Computed values

## transition state of the gas-phase ligand exchange Co(acac)2 + BCl3 → Co(acac)Cl + BCl2OC(CH3)(CHC(CH3)(O)), quartet path, step 2 of 2; acac: acetylacetonate
ωB97X-D3(BJ) results
distance between the B and O atoms that become bonded in the reaction: 1.37 Å
MBO(B–O) for the bond formed during the reaction: 1.26

## phase change Mo₂Cl₁₀ (solid) → Mo₂Cl₁₀ (gas), molecular crystal, SG P21/c, 4 f.u./primitive cell
rev-vdW-DF2 results
remark: this method missed its lab check on differences between like compounds; the crystal's electronic state is unsure; this functional's sublimation energies depend on the pseudopotentials
static sublimation energy without vibrational contributions: 139.1 kJ/mol
sublimation enthalpy ΔH_sub at 298 K: 134.5 kJ/mol
energy required to separate the crystal into isolated molecules frozen at their crystal geometry: 142.2 kJ/mol
single-molecule energy change on optimisation in vacuo from the solid-state geometry: -3.1 kJ/mol

## hydroxylated (001) face of monoclinic-phase HfO₂ bearing 7.6 bridging OH groups per square nanometer, N atom (in C11H24HfN3; bonded to H, 2 C and Hf; donating an H bond to O) of reacted HfCp(NMe2)3 (turned into C11H24HfN3 (with H from the slab, on Hf and O)), coverage 0.95 × 10¹⁴ cm⁻²
PBEsol ΔSCF on r2SCAN+rVV10 geometries results
remark: not checked against measurements; other products may be lower
core-level N 1s binding-energy shift relative to N bonded to 2 C and Hf in gaseous HfCp(NMe2)3, a mean over 3 such atoms: 1.88 eV

## clean Si(001)-2×1, with its top layer of P, neutral N atom on Si's site, 2.36 nm² cell
r2SCAN+rVV10 results
remark: includes a rearrangement of the surface; the dopant has lost some of that site's bonds
bond length averaged over all bonds from a second-atomic-layer N atom to the host lattice: 1.82 Å
average N bond length to host neighbours, layer 3 (between dimer rows): 1.84 Å

## freestanding (211)-oriented antipolar Pbca ZrO₂ thin film with a thickness of 5 cation layers, orientation given for a 10.1 × 5.3 × 5.1 Å bulk cell, top and bottom each with 4 × (O exchanged for 2 F) per 91 Å²
r2SCAN+rVV10 results
remark: not checked against measurements; the k-mesh can miss a band edge
ionization energy averaged over both surfaces: 8.25 eV
E_ea averaged over the two sides: 3.87 eV
calculated energy gap (counting any surface states): 4.38 eV

## Ru (space group P63/mmc), randomly placed Ta atoms on Ru sites, 12.0 per 100 lattice sites
PBEsol results
minimum Ta–Ta nearest-neighbor distance: 2.75 Å
minimum Ta–Ru nearest-neighbor distance: 2.55 Å
minimum Ru–Ru nearest-neighbor distance: 2.57 Å

## La_i in amorphous Hf₄₁Si₁₁N₄₈, largest-void insertion with ionic relaxation, mean of the per-site values
RPBE on r2SCAN geometries results
remark: the same calculation in r2SCAN missed its lab check; a learned potential made the glass; single hops understate the barrier to diffusion
energy barrier of the most facile single hop: 1.84 eV
E_sol(TS) of the lowest-barrier hop, ref. bulk La: 1.78 eV

## amorphous Ga-Zn oxide (Ga:Zn = 2:1), Ga atom (bonded to 4 O; 3.96 Å from the defect) at an O vacancy (charge +2; the missing O was bonded to 2 Ga and 1 Zn; nearest metals Ga at 2.3 Å, Zn at 2.3 Å, Ga at 2.4 Å, Ga at 3.1 Å and Ga at 3.4 Å)
HSE06 on r2SCAN geometries results
remark: such values missed their lab check; a learned potential made the glass
nuclear quadrupole coupling constant C_Q of ⁷¹Ga: -12.1 MHz

## InSb (space group F-43m) doped with 4.5×10²⁰ cm⁻³ Cd occupying 3.12% of the In sublattice, non-SOC calculation, ordered array of charge-neutral dopants, undoped r2SCAN+rVV10 cell parameters
r2SCAN results
remark: the same calculation in HSE06 missed its lab check
rigid-band blue shift of the absorption edge of the undoped host at the same hole density: 0.404 eV
rigid-band optical mass of the undoped host at the same hole density: 0.375 m₀
bare plasma energy for the same number of holes in the rigid bands of the undoped host: 1.29 eV

## gas-phase ion-pair formation e⁻ + ScPhCl2 → ScPhCl⁺ + Cl⁻ + e⁻
CCSD(T)//ωB97X-D3(BJ) results
remark: not checked against measurements
thermochemical reaction threshold ΔE(0 K): 7.96 eV

## amorphous mixed oxide of indium, gallium and zinc in the atomic proportions 2:1:2, metal atom (of those within 4 Å) whose 1s level changes most at interstitial H (charge +1)
HSE06 on r2SCAN geometries results
remark: such values missed their lab check; a learned potential made the glass; some sites aren't minima in HSE06; some sites include a lasting rearrangement of the glass
site-averaged magnitude of the ⁶⁷Zn NMR quadrupolar coupling C_Q (14 such Zn sites): 22.4 MHz
lower end of the range of ⁶⁷Zn C_Q magnitudes across 14 sites occupied by zinc: 12.1 MHz
14-site maximum of the magnitude of C_Q = eQV_zz/h for Zn-67 where the atom in question is Zn: 31.0 MHz
⁶⁷Zn C_Q magnitude std. dev. (1σ, 14 Zn sites): 5.8 MHz

## molybdenum carbide Mo₂C (space group Pbcn, #60), substitutional Sn on the Mo site (Sn_{Mo}), chemical potentials bounded by the elemental phases or spontaneous vacancy formation, competing compounds not considered
RPBE on r2SCAN geometries results
remark: not checked against measurements
heat of solution of bulk tin at the Mo-rich limit: 3.12 eV
heat of solution of bulk tin at the C-rich limit: 2.84 eV

## product complex of the gas-phase oxygen transfer Ru(cymene) + N2O → RuO(cymene) + N2, triplet; cymene: p-cymene
ωB97X-D3(BJ) results
N-O internuclear distance for the bond broken in going from reactants to products: 2.70 Å
N-O Mayer bond order (bond broken by the reaction): 0.00
distance between the Ru and O atoms that become bonded in the reaction: 1.77 Å
MBO(Ru–O) for the bond formed during the reaction: 1.50

## C (space group Fd-3m), N on C's site next to Si on C's site, charge 0, spin 1/2, about Cs symmetry, nucleus: C with 4 C at 1.53 to 1.55 Å, 2.34 Å from the atom with the most spin, mean of 2 alike
HSE06 results
¹³C Fermi contact term a: 38.8 MHz
axial component b of the carbon-13 hyperfine tensor (A∥ = a + 2b): 3.34 MHz
net unpaired spin inside the atomic Voronoi polyhedron: 0.032 electrons
site-projected net spin of s character (PAW sphere): 0.005 electrons
l = 1 component of the spin population in the atom's PAW sphere: 0.015 electrons

## amorphous HfO2 between TiN(001) electrodes, O atom (bonded to 3 Hf at 1.99 to 2.31 Å; 2.7 Å from the defect's centre; 4.0 Å into the amorphous HfO2 from the electrode's outer plane) at interstitial O (1.9 Å into the amorphous HfO2 from the electrode's outer plane) in a stack
r2SCAN ΔSCF results
remark: atoms' shifts narrowly missed their lab check; one small model of the interface; the stack has a lower, rebuilt form; includes a wider rearrangement of the stack; atoms move off their sites; the shift's zero is unsure by a few tenths of an eV
O 1s core-level shift relative to the mean binding energy 3 to 5.5 Å from the metal in defect-free amorphous HfO₂: -0.68 eV

## NH₂ on InP(100) (2×2) with P dimers each bearing a single H, 0.72 intact molecules per nm²
RPBE-D3//r2SCAN+rVV10 results
remark: not checked against measurements; a self-trapped state could be lower; the gap nearly closes, so it's sensitive to the cell and method; at best metastable, as a reacted form is lower in r2SCAN+rVV10
adsorption energy E_ads (negative = exothermic): -1.51 eV